DFT results

## m-HfO₂, pair made of a lanthanum dopant on a hafnium site and a vacancy on the oxygen sublattice, charge +2, spin 1/2, on the O site with 3 Hf at a mean 2.08 Å, about C1 symmetry, nucleus: Hf with 6 O at 1.98 to 2.13 Å, 2.13 Å from the atom with the most spin
r2SCAN on HSE06 geometries results
remark: the isotropic part lacks core polarization
¹⁷⁷Hf isotropic hyperfine parameter a_iso: -22.7 MHz
¹⁷⁷Hf anisotropic hyperfine parameter b (A∥ = a + 2b): -0.27 MHz